First-principles data

[hybrid DFT (HSE06)] alpha-alumina, complex of aluminum-site gallium and oxygen-site carbon, charge +3, spin 1/2, about C1 symmetry, nucleus: O with 4 Al at 1.85 to 2.01 Å, 2.49 Å from the atom with the most spin: ¹⁷O HFC principal value A_ii (lowest in magnitude) = -10.3 MHz, principal component of A(¹⁷O) with the second-largest magnitude = -10.7 MHz, principal component of A(¹⁷O) with the largest absolute value = -32.3 MHz, core-polarisation term of the isotropic ¹⁷O HFCC = 5.52 MHz
[hybrid DFT (HSE06)] baddeleyite-type hafnium oxide, complex of interstitial copper and hafnium-site zirconium, charge 0, spin 1/2, about C1 symmetry, nucleus: O with 1 Cu at 1.95 Å and 3 Hf at 2.11 to 2.17 Å, 4.03 Å from the atom with the most spin (remark: this charge is never the stable one): ¹⁷O HFC principal value A_ii (lowest in magnitude) = -15.0 MHz, principal component of A(¹⁷O) with the second-largest magnitude = -15.3 MHz, principal component of A(¹⁷O) with the largest absolute value = -42.8 MHz, core-polarisation term of the isotropic ¹⁷O HFCC = 7.27 MHz